TaMo3Ni2Co2 (space group Fmm2) by HSE → calculated band gap 0.0 eV